## an O vacancy with added 2 H near the interface of amorphous Al2O3 on ZnO(11-20), 0.5 Å into the amorphous Al2O3 from interface 1
r2SCAN results
remark: one site in one model; one charge is only metastable; the glass itself may hold the carrier; the passivant doesn't stay bonded at the defect; the same calculation in HSE06 missed its lab check
E(+4/+2) − EV, with EV of ZnO: 0.11 eV